First-principles data

* zinc-blende HgSe (F-43m), +0.75% biaxial strain in the (001) plane: r2SCAN+SOC E_strained − E_unstrained 0.343 meV per atom, mean in-plane stress (negative in compression) 0.261 GPa